(2×1)-reconstructed Si(100) surface with each dimer atom capped by a single F, etch step (*Ge)(*Si)SiF2 + HF(g) → (*Ge)SiF3 + *SiH (HF breaking the Si-Si back bond; once the site has reacted with 1 F2; Ge in place of one of the site's Si neighbours), cell area 1.18 nm²
functional: transition-state theory on r2SCAN+rVV10
remark: this method missed its lab check on barriers
log₁₀[r(1 Torr, 25 °C)/s⁻¹] for reaction from the gas phase (r per free site): -12.9
log₁₀[r(1 Torr, 250 °C)/s⁻¹] for reaction from the gas phase (r per free site): -6.2
log₁₀[r(1 Torr, 600 °C)/s⁻¹] for reaction from the gas phase (r per free site): -2.5
log10 of the rate constant in s⁻¹ for reaction from the adsorbed state at 25 °C: -8.8
log10 of the rate constant in s⁻¹ for reaction from the adsorbed state at 250 °C: 0.3
log10 of the rate constant in s⁻¹ for reaction from the adsorbed state at 600 °C: 5.1